Calculated properties

Compound & Space group & System & Method & Total magnetic moment per cell [μB] & max. atomic spin moment ms [μB] \\
\hline
Mg₂GeO₄ & Fddd & neutral V_Mg defect, 28-atom cell & vdW-DF-cx & 2 & 0.282 \\